1. beta-Si₃N₄, Zn at an interstitial site, zero net charge: HSE06 hybrid DFT (remark: rough, as an atom is too loosely held to be harmonic) minimum principal value of the onsite force-constant tensor Φii of the zinc atom 0.6 eV/Å², middle eigenvalue of the on-site force-constant matrix of Zn 7.4 eV/Å², on-site force constant of Zn along the stiffest direction 7.4 eV/Å²